Computed values

When MgSb4O8 (P-1) is calculated with HSE06, the calculated bandgap energy is 2.81 eV.
When CsAuMnTe2 (Cmme) is calculated with HSE06 (remark: not the ground state), the atomic volume is 36.5 Å3/atom.
We ran HSE06 on V4WCr (P4/mmm) and found that its calculated bandgap energy is 0.00 eV.
We ran PET-OMat-S (machine-learned potential) on MgPb2SnTe4 (C2/m) and found that its formation energy from the elements is -0.48 eV atom⁻¹.
When InAl2PAs2 (P3m1) (ε_[0001] = -1%, uniaxial) is calculated with GFN1-xTB (tight binding), the atomic volume is 23.0 Å3/atom.
We ran r2SCAN on Ca2Co3Au (R-3m) and found that its wavenumber of the lowest-lying optical phonon at the Brillouin zone centre (negative if imaginary) is 111.4 cm^-1.
We ran PET-MAD-S 1.6 (machine-learned potential) on YRh2Ga3 (P6/mmm) and found that its elastic tensor component C44 is 70.55 GPa, its VRH Poisson's ratio is 0.286, its longitudinal wave velocity of the polycrystalline aggregate is 4.977 km/s, its shear sound speed (polycrystalline) is 2.723 km/s and its Debye temperature from elastic constants is 353.3 K.
When HfNi2Si3 (P-4m2) is calculated with SevenNet-l3i5 (machine-learned potential), the elastic tensor component C44 is 31.13 GPa, the VRH Poisson's ratio is 0.399, the longitudinal wave velocity of the polycrystalline aggregate is 5.356 km/s, the shear sound speed (polycrystalline) is 2.198 km/s and the Debye temperature from elastic constants is 301.2 K.
When CaZnGa (P6_3/mmc) (under 0.5 GPa) is calculated with HSE06 (remark: without LO-TO splitting), the maximum zone-center phonon frequency (no LO-TO splitting) is 209 cm^-1.
When AlBP2 (P-4m2) (biaxially strained by +0.5% in the (001) plane) is calculated with PBEsol, the strain energy E_s is 0.484 meV/atom and the average in-plane stress (tensile positive) is 1.029 GPa.
We ran rVV10 on ordered InAlTe2.5S0.5 (Cm) and found that its ω_max(Γ) of the simulation cell is 339.5 cm^-1 and its near-Fermi-level density of states (DOS, window half-width ≈ 0.4 eV) is 0.189 states/eV per atom.
We ran HISS on LiZrSe2 (P-3m1) and found that its near-Fermi-level density of states (DOS, window half-width ≈ 0.2 eV) is 0.335 states/eV per atom and its mean magnitude of the group velocity on the Fermi surface is 6.257 10⁵ m/s.